Simulation summary

## reaction CHCCH* → CHC* + CH* on Ni/Si-terminated NiSi(111) precovered with 13.0 O per nm², surface cell area 1.16 nm²
r2SCAN+rVV10//rev-vdW-DF2 results
remark: the same calculation in rev-vdW-DF2 missed its lab check on clean surfaces' barriers; the layer has a lower arrangement that the search missed; the barrier may be too high, as the path starts above the reactants' lowest state; the surface itself rearranges; counts from the reactant's rearranged layer; the top may be too high, as its layer is in a higher form than the reactant's; may include a further rebuilding of the surface
ETS(covered) − ETS(clean), both relative to the gas phase: 0.25 eV

## Si(001)-(2×1):H surface, apart from the reacting sites, reaction Si4H10(g) → Si2H5* + Si2H5* (dissociative adsorption) at neighbouring atoms of two dimers in one row (bare Si and bare Si), 2.36 nm² surface cell
HSE06-D3(BJ)//r2SCAN+rVV10 results
remark: not checked against measurements
energy of adsorption before reaction, with negative values for bound states: -1.02 eV
reaction energy from separated reactants to product: -3.13 eV

## added nitrogen atom in amorphous TiSi, ensemble average over cells, strongest binding site half occupied when equilibrated with ideal N₂ gas
PBEsol on rescaled r2SCAN geometries results
remark: not checked against measurements; a learned potential made the glass
gas pressure at 25 °C as log₁₀(p/bar): -72.8
gas pressure at 100 °C as log₁₀(p/bar): -56.3
gas pressure at 400 °C as log₁₀(p/bar): -27.3

## a single Mn adatom at an A step (with a square microfacet) of Al(111)
RPBE results
remark: the same calculation in r2SCAN+rVV10 missed its lab check on metal adatoms; the adatom is metastable, as it's lower once it enters or rearranges the surface
E_ads at the step foot (vs. free atom, negative = bound): -2.735 eV

## reaction Mo(PhEt)2* → Mo(cyclo[C(CHCH3)CHCHCHCHCH])(PhEt)* + H* on Mo(110) precovered with 9.1 CO per nm², 1.75 nm² cell, PhEt: ethylbenzene
rev-vdW-DF2 results
remark: this method missed its lab check on clean surfaces' barriers; any barrier to entering the layer is left out
apparent activation barrier, referenced to the gas-phase reactant: -1.40 eV

## WSi₂(110)/wz-Al₀.₈₆Sc₀.₁₄N(0001)/WSi₂(110) stack in short circuit, 8 cation planes thick, ordered alloy with zigzag chains of the rarer cation, tetragonal WSi2 strained to fit the film, abrupt single-domain model, at the interface that the polarization points away from
r2SCAN+rVV10 results
remark: not checked against measurements; the electrode is strained by up to 7.7%; an electrode reconstructed
Al(film)–W(electrode) contacts per unit interface area: 4.9 per nm²
minimum distance between Al in the film and W in the electrode: 3.10 Å
avg. contact length, film Al to electrode W: 3.13 Å
Sc(film)–W(electrode) contacts per unit interface area: 4.9 per nm²
minimum distance between Sc in the film and W in the electrode: 3.44 Å
avg. contact length, film Sc to electrode W: 3.52 Å

## SiH2(NEt2)2 adsorbed on amorphous Al2O3 with 7.2 F per nm², molecular adsorption, coverage 0.45 nm⁻²
RPBE-D3//r2SCAN+rVV10 results
remark: not checked against measurements; one small patch, and a learned potential made the glass; the surface is metastable, as it has a lower form
ΔE_ads (negative means binding): -1.79 eV

## hydroxylated α-quartz SiO₂(0001) (9.7 geminal silanols/nm²), etch step (*O)SiF3 + CH2F2(g) → *OCH2F + SiF4(g) (CH2F2 breaking the last Si-O back bond; once the site has reacted with 1 HF), 1.44 nm² surface cell
r2SCAN+rVV10 results
remark: not checked against measurements
reaction energy from separated reactants to separated products: 0.13 eV

## MoP in P6̄m2, suspended (112̄0)-oriented film, 1.13 nm in thickness,, thickness: 7 atomic layers, top-side adsorbate: ordered O at 5.6 atoms/nm², temperature: 300 K, transport direction: [0001]
PBEsol on rescaled r2SCAN geometries results
remark: not checked against measurements; functionals differ widely on its moments
ballistic conductance normalised to width: 6.31 G₀/nm
ballistic conductance per unit area: 0.435 ×10¹⁵ S/m²
area-normalized ballistic conductance relative to bulk: 0.573
conductivity relative to bulk at the same constant relaxation time: 0.302

## W₂C in P3̄1m, diffusion of interstitial vanadium
r2SCAN results
Bader atomic charge of vanadium in the transition-state configuration: 0.77 e
magnetic moment of V at the transition state: 0 μ_B
transition-state relaxation volume: 15.4 Å³
d_min(V-C) at the TS: 2.13 Å
d_min(V-W) at the TS: 2.32 Å

## hydroxylated rutile SnO2(110), with 4.7 terminal OH and 4.7 bridging OH per nm², reaction O-Sn(OMe)3* + H2O → O-Sn(OH)(OMe)2* + MeOH (co-reactant's ligand exchange; following O-H* + Sn(OMe)4 → O-Sn(OMe)3* + MeOH; the grafted Sn is bonded to one O and one OH of the surface), 1.29 nm² supercell
rev-vdW-DF2//r2SCAN+rVV10 results
remark: not checked against measurements; sensitive to the slab's thickness; the starting surface has a lower form
energy change on reactant adsorption (adsorbed minus separated): -0.67 eV
reaction energy from separated reactants to separated products: 0.07 eV
reaction energy from separated reactants to separated products at the most favorable site found: -0.06 eV
ΔE (separated reactants → adsorbed products, before desorption): -0.45 eV
gaseous product desorption energy: 0.53 eV

## reaction Co(iPr-dad)2* → Co(CH3CH(CH3)NCHCNCH(CH3)CH3)(iPr-dad)* + H* on Si-terminated CoSi2(111) precovered with 16.1 Si per nm², 1.49 nm² cell, iPr-dad: 1,4-diisopropyl-1,4-diazabutadiene
RPBE//rev-vdW-DF2 results
remark: the barrier may be too high, as the path starts above the reactants' lowest state; it binds differently on the clean surface
ETS(covered) − ETS(clean), both relative to the gas phase: 0.32 eV

## SiC in P6₃mc, F substituting for C at the C core of an intrinsic (vacancy-type) Frank partial, 4H polytype, b = 1/4[0001], line direction ⟨11-20⟩, fault plane (0001), lowest-energy core found, one defect every 12.3 Å along the line
HSE06 on r2SCAN geometries results
remark: the same calculation in r2SCAN missed its lab check in Si
segregation energy to the dislocation with EF at VBM + 0.74 eV, sign chosen so that positive means attraction: 3.29 eV
segregation energy to the dislocation with EF at VBM + 2.27 eV, sign chosen so that positive means attraction: 4.68 eV

## amorphous In-Ga oxide (In:Ga = 1:2), O atom (bonded to 1 In and 1 Ga; 2.70 Å from the defect) at interstitial H (charge -1; as a hydroxyl; nearest metals Ga at 2.4 Å, Ga at 2.5 Å, Ga at 2.6 Å, Ga at 2.6 Å and In at 2.8 Å)
r2SCAN results
remark: not checked against measurements; a learned potential made the glass; metals trap two of the electrons, and in HSE06 such forms are almost never as stable as charge +1; includes a lasting rearrangement of the glass; without the cell's charged background, about 0.2 eV higher per unit of positive charge; with the core hole its sign may differ
initial-state O 1s core-level binding energy shift relative to the O average in the defect-free film: -1.29 eV
change in the atom's initial-state O 1s binding energy on introducing the defect: -0.33 eV

## Mg on Hf's site near the interface of monoclinic HfO2(001) on amorphous SiO2, 1.2 Å into the monoclinic HfO2 from interface 2, at a site bonded to 7 O
HSE06 results
remark: one site in one model; a metastable level; involves a charge at which the stack's own anions bond to each other; this method missed its lab check
vertical level above the valence band of monoclinic HfO₂, charge +1 to 0: 2.77 eV
Franck-Condon relaxation energy in charge state 0 after the vertical transition from +1: 1.64 eV
vertical level above the valence band of monoclinic HfO₂, charge 0 to +1: 0.12 eV
Franck-Condon relaxation energy in charge state +1 after the vertical transition from 0: 1.00 eV
ΔQ (+1/0): 2.8 amu^½ Å

## the aqueous cleavage of the Si-O bond of Si(OH)3-OC2H5 (a cluster model of deposited SiO2) by H3PO4, 3 further explicit waters, etchant at 1 mol/L, an alternative to the lowest path found, associative path
ωB97M-V/SMD//B3LYP-D4 results
remark: this method missed its lab check
overall free-energy barrier ΔG‡ (25 °C, largest climb from the reactants or any earlier minimum): 65.7 kJ/mol

## freestanding anatase-phase (I41/amd) TiO₂ nanosheet with (101) faces and 6 cation layers, Zn-doped on Ti sites in a 2×1 cell, 1 Zn and 1 O vacancy per 39 Å² cell, bare, dopants in the outermost cation layer
r2SCAN+rVV10 results
remark: not checked against measurements
average ECN of Zn: 3.9
mean Zn bond distance: 1.967 Å
mean QTAIM charge of Zn: 1.34 e
minimum distance between Zn and the oxygen vacancy: 2.04 Å
average change in host bond vectors far from the dopant sites: 0.01 Å

## As on Al's site near the interface of Al2O3 on cation-terminated In0.5Ga0.5As(001), 5.8 Å into the amorphous Al2O3 from interface 1, the upper cation-terminated (001) face of In0.5Ga0.5As against Al2O3, at a site bonded to 5 O
HSE06 results
remark: one site in one model; this method missed its lab check
Fermi-contact term A_iso for As-75, atom of highest spin density, q = +1: 5183.8 MHz

## an O vacancy near the interface of HfSiO4 on Si(001), 7.1 Å into the amorphous HfSiO4 from interface 1, the upper (001) face of Si against HfSiO4, total charge 0, reaction: the O vacancy + H2 → 2 H on its cations
r2SCAN results
remark: one path at one site in one model; only H's modes are counted; not checked against measurements
ZPE correction to the forward barrier (H): -0.031 eV
zero-point energy correction to the forward activation energy, with deuterium: -0.022 eV
zero-point contribution to the barrier of the back reaction with hydrogen: -0.046 eV
ZPE correction to the reverse activation energy (D): -0.033 eV
zero-point energy correction to the reaction energy, with hydrogen: 0.015 eV
ΔE_ZPE (reaction, D): 0.010 eV

## clean (111) surface of iridium, band of the twist of CH2 bonded to C and Ir (mixed with the rock of CH3 bonded to C; one mode per cell) at the reacting site after the step ZnEt* → Zn* + Et* (earlier: ZnEt2 dissociates at its bond to Et), cell area 1.0 nm²
r2SCAN+rVV10 results
remark: noisy force constants; the product may have lower forms
share of the assigned vibration in the band: 50 %

## monoclinic ZrO₂ in P2₁/c, complex formed by an O monovacancy and a Nb-for-Zr substitution, charge 0, spin 1/2, on the O site with 4 Zr at a mean 2.21 Å, about C1 symmetry, nucleus: Zr with 7 O at 2.05 to 2.28 Å, 3.41 Å from the atom with the most spin
r2SCAN on HSE06 geometries results
remark: hardly checked against measurements for such a metal; the isotropic part lacks core polarization; in a test radical the isotropic part was over 25% off the all-electron value
⁹¹Zr dipolar hyperfine term T (A∥ = a_iso + 2T): -0.34 MHz

## zinc-blende-structured Al₀.₇₅Sc₀.₂₅N with 2.08 compensating cation vacancies per 100 cation sites and 2.08 compensating N vacancies per 100 N sites, stress-free, Al₃₅Sc₁₂N₄₇ SQS supercell, one configuration
r2SCAN+rVV10 results
volume per cation: 22.65 Å³

## free-standing (1̄11) slab of monoclinic (P21/c) Hf₀.₅Zr₀.₅O₂ with 6 cation layers, Hf and Zr in alternate planes, with 2 H2O taken up on each face, doped with 2 N for O and 1 O vacancy per 44 Å² cell, dopants in the outermost cation layer at the face with the higher vacuum level before doping
PBEsol on r2SCAN+rVV10 geometries results
remark: not checked against measurements; sensitive to the arrangement of H
change with doping in E_vac(high) − E_vac(low), with high and low denoting the faces as ranked before doping: -0.83 eV

## bilayer of α-In2Se3-type Al2Te3 (fourfold side down) in AbBcA CbBaC stacking, stacking written from the bottom layer up, anion sites capitalized
LDA results
remark: not checked against measurements; rough, as the gap is nearly or fully closed
E − E(AbBcA BaAcB): 0.24 meV per unit cell
van der Waals gap (distance between facing atomic planes): 3.295 Å
out-of-plane potential difference (top minus bottom, in vacuum): -2048.1 mV
in-plane rigid-layer mode frequency: 13.0 cm⁻¹
out-of-plane rigid-layer mode frequency: 21.6 cm⁻¹

## uncharged aqueous species [NbOBr(OH)₂(H₂O)₂], distorted octahedral, S = 0
ωB97M-V/SMD//B3LYP-D4 with no outer waters results
intrinsic atomic orbital (IAO) charge of the Nb atom: 1.70 e
IAO charge q(Br) of the ligand atom: -0.57 e
average IAO charge per water ligand: 0.14 e
IAO charge per coordinated OH group (avg.): -0.39 e
oxo ligand charge (IAO): -0.64 e
net atomic charge of the most positive H from IAO population analysis: 0.443 e

## reaction Co(CH3CH(CH2)NC(CH3)NCH(CH3)CH3)(iPr-amd)* → Co(iPr-amd)* + CH3CH(CH2)NC(CH3)NCH(CH3)CH3* on Co(0001), iPr-amd: N,N'-diisopropylacetamidinate
harmonic transition-state theory on optB88-vdW//rev-vdW-DF2 results
remark: the same calculation in rev-vdW-DF2 missed its lab check on barriers; the barrier may be far too high, as the path may not begin at the reactant's lowest pose
log10 of the forward rate coefficient in s⁻¹ at 200 °C: 9.0
log10 of the forward rate coefficient in s⁻¹ at 300 °C: 10.0
log10 of the forward rate coefficient in s⁻¹ at 400 °C: 10.7
log10 of the reverse rate constant in s⁻¹ at 300 °C, per site at unit coverages: 8.4

## monoclinic HfO₂, complex formed by a Sn-for-Hf substitution and a C-for-O substitution, O site in a shell of 3 Hf, mean radius 2.08 Å, charge states +1 and 0 with net moments of 1 μB and 2 μB respectively
DD-r2SCAN results
remark: one charge is never the lowest (negative U); the spin is unsure; one vibration describes it poorly; such values missed their lab check
Huang–Rhys S of the final charge state +1 after a vertical transition at the geometry of charge state 0: 28
energy of the effective phonon mode at charge +1, 1D configuration coordinate for the +1/0 transition: 84 meV
energy of the effective phonon mode at charge 0, 1D configuration coordinate for the +1/0 transition: 37 meV

## Ni substituting for Al at the Σ5 (310)[001] symmetric tilt grain boundary in θ-CuAl2, 2.2 solute atoms/nm²
r2SCAN + Landauer transport results
remark: this method missed its lab check on pure metals' clean boundaries; may include another fault beside the boundary; may not be converged
change in specific resistance relative to the clean grain boundary: 0.095 fΩ m²
specific resistance: 0.597 fΩ m²
average probability of electron reflection: 35.6 %
specific Landauer conductance (per unit area): 0.5959 ×10¹⁵ S/m²

## alpha-quartz GeO₂ in P3₁21, complex formed by a Hf-for-Ge substitution and an Al-for-Ge substitution, charge 0, spin 1/2, about C1 symmetry, nucleus: Ge with 4 O at 1.73 to 1.75 Å, 3.62 Å from the atom with the most spin
PBEsol on HSE06 geometries results
remark: HSE06, which gave the structure, may spread the hole too far; the sign means little, as η is near 1
germanium-73 quadrupole coupling constant (QCC): 10.4 MHz

## bare Au(111), band of the antisymmetric Si-C stretch of CH3 bonded to Si (mixed with the rock of CH3 bonded to Si; one mode per cell) at the reacting site after the step SiMe3(NMe2) → SiMe3* + NMe2*, 1.2 nm² cell
rev-vdW-DF2 results
remark: not checked against measurements; the real surface's full reconstruction is left out; the product may have lower forms
out-of-plane IR intensity per cell: 0.0 km/mol

## diamond-cubic Ge in Fd3̄m, complex formed by a Sn substitutional and a N substitutional, at the measured lattice, charge +1, C3v symmetry, local vibrational mode: the highest of 2
r2SCAN results
ν_harm: 418 cm⁻¹
harmonic wavenumber for a supercell of 64 lattice sites with single-k-point sampling: 424 cm⁻¹
harmonic frequency ω with nitrogen-15 substituted for the defect's nitrogen-14 atom: 405 cm⁻¹

## diamond (C), Re substitutional, charge +1, spin 1, about Td symmetry, nucleus: C with 4 C at 1.52 to 1.54 Å, 5.06 Å from the atom with the most spin, mean of 12 alike
r2SCAN on HSE06 geometries results
atomic spin population (Voronoi partitioning): 0.002 electrons